WC predicts that LiRuNiGa intermetallic (F-43m) has an average DOS within approximately ±0.4 eV of the Fermi level of 0.976 states/eV per atom.
PBEsol+SOC gives SmSc2Pd3 (P4/mmm) an average DOS within approximately ±0.4 eV of the Fermi level of 1.669 states/eV per atom, a maximum atom-resolved spin moment of 5.448 μB and a maximum magnitude of the site-projected orbital moment of 1.797 μB.
PET-OMat-S (machine-learned potential) predicts that LaMn2 intermetallic (Fd-3m) (remark: not the ground state) has a GH of 35.05 GPa, a Young's modulus (Voigt–Reuss–Hill average) of 82.58 GPa, a C11 of 91.65 GPa, a C12 of 18.29 GPa, a C44 of 34.00 GPa and a Γ-point frequency of the computational cell's topmost phonon branch of 177.0 1/cm.
DFT-PBEsol predicts that TiNbAl2 (P4/mmm) (2 + 2 superlattice) has a C44 of 117.0 GPa.